With the Bethe-Salpeter equation (on r²SCAN's bands, from G0W0's gap), we obtain for perovskite potassium magnesium fluoride (#221) (gap: G0W0) a theoretical excitation energy of the lowest bright exciton (using the G0W0 quasiparticle gap) of 11.13 eV.